Formula & System & Method & Remark & Br 3d5/2 core-level binding energy (CLBE, Fermi-level reference, aligned to one measured peak) [eV] \\
\hline
bare NiSi(010), in the setting Pnma, whose b is the shortest axis & Br atom (bonded to Si of the surface; one of 2 alike) of reacted Br2 (split into 2 × Br (on Si)), coverage 0.89 per nm² & RPBE ΔSCF on r2SCAN+rVV10 geometries & its lab check passed, but had no case like this; the thin slab distorts; the surface is metastable, as it has a lower form; other products may be lower & 68.85 \\